{"formula": "WMo₂S₄", "sg": "C2/m", "xc": "r²SCAN+rVV10", "calculated band gap [eV]": 0.00}
{"formula": "As2SeS", "sg": "P21", "xc": "HSE06", "calculated band gap [eV]": 1.36}
{"formula": "Cs₂CuVS₄", "sg": "Fddd", "xc": "GGA-PBE", "calculated band gap [eV]": 1.06}
{"formula": "ordered Hg₀.₅Cd₀.₅Te", "sg": "P2₁2₁2₁", "xc": "HSE06", "calculated band gap [eV]": 1.26}